1. GaAlNi4Zr4Sb2 (I-4, No. 82): GAM mixing enthalpy with respect to I-42d Zr2Ni2GaSb and I-42d Zr2Ni2AlSb -0.105 meV per atom